Computed values

* NiRuSi2 (space group P21), +1.6% uniaxial strain along [001]: MACE-MPA-0+D3(BJ) (machine-learned potential) energy relative to the unstrained cell 2.010 meV/atom, uniaxial stress, positive in tension 3.375 GPa